Simulation summary

MgZr$_2$Ta$_3$C$_6$ (C2/m)
functional: DFT-r2SCAN
volume: 11.8 Å³ per atom

MgSbF$_5$ (P2$_1$/c)
functional: DFT-r2SCAN
volume: 13.7 Å³ per atom

TiRhPtAl$_7$ (I4mm)
functional: DFT-r2SCAN
volume: 16.3 Å³ per atom

LuYS3 (Pnma)
functional: r2SCAN+rVV10
volume: 22.4 Å³ per atom

Cu3Sb (Cmcm)
functional: DFT-r2SCAN
volume: 17.5 Å³ per atom

Sc$_6$Hf$_4$C$_8$Bi (P2/m)
functional: DFT-r2SCAN
volume: 14.7 Å³ per atom

Mg$_3$Sn$_3$O$_6$N$_2$ (R-3m)
functional: DFT-HSE06
volume: 12.1 Å³ per atom

CaCd5As2Cl6 (P-3m1)
functional: r2SCAN+rVV10
volume: 27.3 Å³ per atom

Na$_6$Ca$_4$(O$_2$)(SO$_4$)$_6$ (P3)
functional: DFT-r2SCAN
volume: 12.6 Å³ per atom

CsAgZrTe$_2$S (Pnma)
functional: r2SCAN+rVV10
volume: 30.6 Å³ per atom

NaLu$_6$Pt$_7$ (R-3)
functional: MS2
volume: 19.2 Å³ per atom

Ni8PdPt3Ir4O32 (Pmm2)
functional: DFT-r2SCAN
volume: 10.2 Å³ per atom

RbHfTa$_{16}$Bi$_2$ (P4mm)
functional: DFT-r2SCAN
volume: 20.2 Å³ per atom

LiAlC (Fddd), no spin
functional: DFT-r2SCAN
volume: 10.3 Å³ per atom

AcBN$_2$ (R-3c)
functional: r2SCAN+rVV10
volume: 14.1 Å³ per atom

La3InB (Pm-3m)
functional: DFT-r2SCAN
volume: 30.6 Å³ per atom